NaAuS (Cmcm, #63), element: Na by r2SCAN+rVV10 → lowest frequency by r2SCAN with dispersion forces among the optical phonons at the zone's centre and the waves that double the cell 24 cm⁻¹
Rb2PdP2 (Cmcm, #63), element: Rb by r2SCAN+rVV10 → lowest frequency by r2SCAN with dispersion forces among the optical phonons at the zone's centre and the waves that double the cell 34 cm⁻¹
RbKPtP2 (Cmcm, #63), element: Rb by r2SCAN+rVV10 → lowest frequency by r2SCAN with dispersion forces among the optical phonons at the zone's centre and the waves that double the cell 32 cm⁻¹
Cs2CeBr6 (Fm-3m, #225), element: Cs by r2SCAN+rVV10 → lowest frequency by r2SCAN with dispersion forces among the optical phonons at the zone's centre and the waves that double the cell 23 cm⁻¹
Rb2K2CdP2 (R-3m), element: K by r2SCAN+rVV10 → lowest frequency by r2SCAN with dispersion forces among the optical phonons at the zone's centre and the waves that double the cell 22 cm⁻¹
K4CdP2 (R-3m), element: K by r2SCAN+rVV10 → lowest frequency by r2SCAN with dispersion forces among the optical phonons at the zone's centre and the waves that double the cell 29 cm⁻¹